Calculated properties

Calculations on Zr2NbCN2 [#107] with hybrid DFT (HSE06) (remark: doubtful: it includes the strain energy of another functional's geometry) yield a formation energy of -1.3 eV/atom. With PET-OMat-S (machine-learned potential), we obtain for MgZn3Te4 [Amm2] a formation energy of -0.6 eV/atom. With hybrid DFT (HSE06), we obtain for Hg6SeSTe4 [#5] a formation energy of -0.2 eV/atom. With MACE-MPA-0 (machine-learned potential), we obtain for In3Cu2La [#191] a formation energy of -0.2 eV/atom. With PET-MAD-S 1.6 (machine-learned potential), we obtain for ordered Ba0.25Ca0.75Se [#123] a formation energy of -2.3 eV/atom. With RPA@r²SCAN, we obtain for HfScN [#187] a formation energy of -1.3 eV/atom. Calculations on InGa2P2As [I-4m2] with optB88-vdW yield a formation energy of -0.3 eV/atom. Calculations on AlSiCN [#156] with PET-OMat-S (machine-learned potential) yield a formation energy of -0.8 eV/atom. With RPA@r²SCAN, we obtain for BiMg2N [#166] a formation energy of -0.6 eV/atom. Calculations on CdCu2SiS2Se2 [#5] with DFT (PBEsol) yield a formation energy of -0.5 eV/atom. Calculations on Mg3LiTlO4 [#8] with MACE-MPA-0 (machine-learned potential) yield a formation energy of -2.2 eV/atom. With DFT (LDA), we obtain for CuScSiTe4 [I-4] a formation energy of -0.3 eV/atom. Calculations on Hg2Mg3ZnS6 [Cm] with MACE-MPA-0 (machine-learned potential) yield a formation energy of -0.9 eV/atom. Calculations on BNbO4 [#216] with DFT (PBEsol) yield a formation energy of -2.5 eV/atom. With PET-OMat-S (machine-learned potential), we obtain for SnCu6Sb [#225] a formation energy of 0.1 eV/atom. Calculations on Ga2SbN2As [P3m1] with SOGGA yield a formation energy of 0.2 eV/atom.